First-principles data

Q: What does r²SCAN give for ordered W1.5Mo1.5C2 (space group P-6m2, hexagonal)?
A: The formation enthalpy is 0.0 eV/atom.